When a Sn–N defect pair (Sn$_\text{Hf}$–N$_\text{i}$) in monoclinic HfO$_2$ in P2$_1$/c, monoclinic (charge +2, spin 1/2, about C1 symmetry, nucleus: O with 4 Hf at 2.08 to 2.25 Å, 2.41 Å from the atom with the most spin) is calculated with r²SCAN on HSE06 geometries (remark: in a test radical the isotropic part was over 25% off the all-electron value), the isotropic part of the ¹⁷O hyperfine tensor is -12.5 MHz and the axial component of the ¹⁷O hyperfine tensor, (A∥ − A$_{iso}$)/2 is -3.65 MHz.